Gd2CuO4 (Cmce, No. 64), (311) slab, outermost layer half a plane of O, subsurface 2 O and Gd2O, from the bulk band edges by HSE06 → electron affinity (EA) 3.7 eV
Ni3(O2)4 (R-3, No. 148) by r²SCAN → net spin moment 0.1 μB per atom
Na3AgO2 (Ibam, No. 72), oxygen self-interstitial (O_i), at the allowed chemical potentials that minimize its formation energy by r2SCAN with HSE06 band edges (remark: further charges may be stable) → defect formation energy of the 0 charge state for EF at the valence band edge 1.69 eV, defect formation energy of the -1 charge state for EF at the valence band edge 2.63 eV, defect formation energy of the -2 charge state for EF at the valence band edge 5.11 eV
Ca8AsP3I4 (R-3m, No. 166), missing calcium atom (V_Ca), Wyckoff 6c, x = 0, y = 0, z = 0.27, in the chemical potential limit that most favors the defect by r2SCAN+rVV10 with HSE06 band edges → defect formation energy of the -1 charge state for EF at the valence band edge 3.40 eV, defect formation energy of the -2 charge state for EF at the valence band edge 4.51 eV
Te2O3F2 (P-1, No. 2), substitutional aluminum impurity at the tellurium site (Al_Te), 2i site, fractional coordinates 0.12, 0.4, 0.22, growth regime where this defect forms most readily by r2SCAN+rVV10 with HSE06 band edges (remark: further charges may be stable) → defect formation energy of the 0 charge state for EF at the valence band edge 3.32 eV, defect formation energy of the -1 charge state for EF at the valence band edge 4.70 eV
ordered Cs0.75Na0.25Pb (Cmcm, No. 63), (010) slab, outermost layer Cs, subsurface 2 Pb, from the bulk band edges by HSE06 → electron affinity (EA) 1.5 eV
Gd2Ti2O7 (Cmc21, No. 36), (110) slab, outermost layer O, subsurface Ti, from the bulk band edges by r²SCAN → ionization potential (IP) 6.6 eV
tungstenite (WS2) (P63/mmc, No. 194), tungsten self-interstitial (W_i) by r2SCAN+rVV10 with HSE06 band edges (remark: further charges may be stable) → zero-phonon line (ZPL) for electron capture at q = +2 0.84 eV, lattice relaxation energy for electron capture by the +2 charge state 0.05 eV, peak emission energy Eem for electron capture at charge +2 (if radiative) 0.79 eV, luminescence band width at room temperature for capture of an electron by the defect with charge +2 0.12 eV